At the a collision-limit estimate on r2SCAN-D4//PBE0-D3(BJ) level, the gas-phase reaction GaMe2(NHEt) → GaMe2 + NHEt (remark: not checked against measurements) shows a maximum possible log10 k∞ at 200 °C, k∞ in s⁻¹ of -18.2, a maximum possible log10 k∞ at 300 °C, k∞ in s⁻¹ of -11.7 and a maximum possible log10 k∞ at 400 °C, k∞ in s⁻¹ of -7.1. At the r2SCAN+rVV10 level, Y on Pd's site in free-standing monolayer PdSe2 (pentagonal) (remark: not checked against measurements) shows a formation energy when neutral (from hcp Y and fcc Pd) of -2.17 eV. According to detailed balance with unit sticking on r2SCAN+rVV10//rev-vdW-DF2, Ti(N(CH3)2)3Cp adsorbed on N/Ti-terminated TiN(100) (remark: the same calculation in rev-vdW-DF2 missed its lab check on binding energies) has a log10 of the desorption rate constant in s⁻¹ at 200 °C of 7.9, a log10 of the desorption rate constant in s⁻¹ at 300 °C of 9.8 and a log10 of the desorption rate constant in s⁻¹ at 400 °C of 11.1. According to PBE0-D3(BJ)/SMD//B3LYP-D4, the aqueous oxidation of the Si-Ge bond of SiF3-GeH3 (a cluster model of SiGe) by H2O2 (3 further explicit waters, etchant at 1 mol/L, multistep oxidation) (remark: this method missed its lab check; ωB97M-V's barriers for Ge and SiGe are far above those from measured etch rates) has an effective activation Gibbs energy at 25 °C (maximum rise above the lowest preceding minimum, reactants included) of 46.5 kJ/mol and a log10 of the Eyring rate constant per bond (s⁻¹) at 25 °C and 1 M etchant of 4.7. According to TASK on r2SCAN geometries, GaAs (F-43m) with Se on 3.12% of the As sites (6.9×10²⁰ cm⁻³) (periodic array of neutral dopants, at the undoped r2SCAN lattice, no spin-orbit coupling) (remark: not checked against measurements) has an E(lowest split CBM level, doped) − E_CBM(undoped) of -0.120 eV, an unfolding weight of the lowest-energy CBM sublevel of 91 %, a ΔE of the second-lowest split CBM level (doped minus undoped) of 0.177 eV and a spectral weight carried by the second-lowest level arising from the conduction-band-edge splitting of 8 %. According to hybrid DFT (HSE06), polar orthorhombic (space group No. 29) ZrO2 co-substituted with Gd (6.25% of cation sites) and Si (3.12% of cation sites) plus compensating O-site vacancies (1.56% of O sites) (fully relaxed, single Zr29Gd2SiO63 SQS) (remark: not checked against measurements) has an orientationally averaged ε∞ of 4.56. At the scalar-relativistic r2SCAN level, a single gas-phase pair of neutral Li and Ni atoms (in the lowest electronic state located) shows a highest occupied molecular orbital energy at a separation of 1.3 Å of -3.93 eV, a highest occupied molecular orbital energy at a separation of 1.4 Å of -4.49 eV, a highest occupied molecular orbital energy at a separation of 1.5 Å of -4.54 eV, a highest occupied molecular orbital energy at a separation of 1.6 Å of -4.35 eV and a highest occupied molecular orbital energy at a separation of 1.8 Å of -3.74 eV. According to hybrid DFT (HSE06), an As DB (AsGaIn back-bonded) near Al2O3/In0.5Ga0.5As(001) with As termination (1.4 Å into the In0.5Ga0.5As from interface 2, the lower As-terminated (001) face of In0.5Ga0.5As against Al2O3, total charge 0, reaction: As-H → bare As + H in a nearby bond) (remark: one path at one site in one model; the bonds that change differ from those named; not checked against measurements) has an activation energy of the reverse reaction of 1.50 eV. According to LAK ΔSCF on r2SCAN geometries, the O atom (of those within 4 Å) whose 1s level changes most at an O vacancy (charge 0) in amorphous In-Ga-Zn oxide (In:Ga:Zn = 4:1:1) (remark: not checked against measurements; a learned potential made the glass; some sites may ionize in a larger cell; some sites aren't minima in HSE06; some sites include a lasting rearrangement of the glass) has an O 1s XPS binding-energy shift from the element's mean in the defect-free film (12-site average) of 0.09 eV, an O 1s core-level shift (CLS) from the mean O 1s BE of the defect-free film, minimum across 12 sites of -0.82 eV, a highest O 1s core-level shift among 12 sites, relative to the mean O 1s binding energy of the defect-free film of 0.82 eV and a 1σ spread of the O 1s core-level binding-energy shift over 12 sites of 0.42 eV. According to r2SCAN ΔSCF on HSE06 geometries, an O atom (bonded to 1 Si at 1.61 Å and 1 Al at 1.74 Å with an angle of 132°; 5.3 Å from the defect's centre; 0.5 Å into the amorphous Al2O3 from the interface) at an O vacancy (charge 0; 0.6 Å into the amorphous Al2O3 from the interface) in a stack of amorphous SiO2 capped with amorphous Al2O3 (remark: atoms' shifts narrowly missed their lab check; one small model of the interface) has an EB − ⟨EB⟩ for O 1s (average taken inside the amorphous Al2O3 without the defect) of -0.05 eV. At the r2SCAN+rVV10 level, vacancy-compensated Sb-doped Pca2₁ ZrO2, Sb on 12.5% of cation sites and vacancies on 3.12% of O sites (fully relaxed, single Zr28Sb4O62 SQS) shows an effective coordination number around Sb of 4.6, a mean Sb bond length of 2.140 Å, an effective coordination number around Zr of 6.4, a mean Zr bond length of 2.136 Å, an effective coordination number around O of 3.2 and a mean O bond length of 2.136 Å. At the hybrid DFT (HSE06) level, a Mn-on-Zr substitution in baddeleyite (ZrO2) (most stable configuration of each charge state) (remark: the supercell may bias an open shell's anisotropy; not checked against measurements) shows a change in defect formation energy at -1.5% volumetric strain under hydrostatic deformation, charge state -1, Fermi level at the VBM of -7 meV, a change in defect formation energy at +1.5% volumetric strain under hydrostatic deformation, charge state -1, Fermi level at the VBM of 21 meV, a change in defect formation energy at -2% biaxial strain in the (001) plane for charge state -1, with the Fermi level at the VBM of -43 meV, a change in defect formation energy at +2% biaxial strain in the (001) plane for charge state -1, with the Fermi level at the VBM of -1 meV, a formation energy relative to the unstrained crystal at -1% strain under [100] uniaxial stress, charge -1, Fermi energy at the valence band edge of 33 meV and a formation energy relative to the unstrained crystal at +1% strain under [100] uniaxial stress, charge -1, Fermi energy at the valence band edge of -32 meV.